DFT results

[SevenNet-0 (machine-learned potential)] Ti4Ga3 (space group P6/mmm): bulk modulus = 119 GPa
[MS1] Ir3PtCu4 (space group P4/mmm) (remark: doubtful: it includes the strain energy of another functional's geometry): energy of formation = 0.20 eV/atom
[SevenNet-l3i5 (machine-learned potential)] monoclinic Cs2Na3AgF6 (space group #5): volume = 18.8 Å³/atom
[DFT (r2SCAN)] tetragonal Ta3Mn2Fe (space group #123) (remark: without LO-TO splitting): top optical phonon = 291 cm-1
[TM] cubic ZrTaHf2 (space group #225): density of states within about 0.2 eV of the Fermi level = 1.806 states/eV per atom, mean Fermi velocity = 3.397 10⁵ m/s
[hybrid DFT (HSE06)] Pt2AlGa (space group P4/mmm): calculated band gap = 0.00 eV
[HISS] orthorhombic In2Al2NP3 (space group #25), -3% uniaxial deformation along [010]: calculated band gap = 1.18 eV
[DFT-LDA] monoclinic SnPtO4 (space group #10) (remark: doubtful: it includes the strain energy of another functional's geometry): energy of formation = -1.42 eV/atom